{"compound": "1L-PdSe2 contacted by VTe2", "method": "r²SCAN+rVV10", "unrelaxed W_sep [J m⁻²]": 0.282, "vertical distance between the monolayer and the surface [Å]": 3.35, "work function Φ of the contact [eV]": 4.83, "vacuum level shift on adding the 2D layer [eV]": 0.0695}
{"compound": "PtSe2/GaS bilayer", "method": "HSE06 with r²SCAN's spin-orbit shift", "calculated energy gap of GaS [eV]": 3.30, "calculated energy gap of PtSe2 [eV]": 1.74}
{"compound": "orthorhombic CaHfO3", "space_group": "Pnma", "lab value": "formation enthalpy -433 kcal/mol (298 K)", "method": "r²SCAN", "enthalpy of formation [eV per atom]": -3.65}
{"compound": "SrBi2Ta2O9(100)/SrTiO3(100) interface", "method": "r²SCAN+rVV10", "work of interfacial separation [J m⁻²]": 1.93, "minimum atom–atom distance between film and substrate [Å]": 1.94, "interfacial dipole energy [eV]": 1.31}
{"compound": "HfS2/ZrSe2 bilayer", "method": "HSE06 with r²SCAN's spin-orbit shift", "calculated energy gap of ZrSe2 [eV]": 1.08, "calculated energy gap of HfS2 [eV]": 2.01}
{"compound": "Y3Ge4(001)/Nb2O5(100) Schottky contact", "method": "r²SCAN+rVV10 with HSE06 band edges", "remark": "this method failed a lab check: a barrier's change between two metals on one substrate", "Ec − EF at the interface [eV]": 0.245, "EF − Ev at the interface [eV]": 3.86}
{"compound": "P6/mmm YGa2(11-20) on I4/mmm Ba2SnO4(001)", "method": "r²SCAN+rVV10", "minimum atom–atom distance between film and substrate [Å]": 2.16, "interfacial dipole energy [eV]": 2.64}
{"compound": "C2/m AlWO4(20-1) on F-43m ZnSe(110)", "method": "r²SCAN+rVV10 with HSE06 band edges", "Ev(AlWO4) - Ev(ZnSe) [eV]": -1.71, "Ec(AlWO4) - Ec(ZnSe) [eV]": -1.73}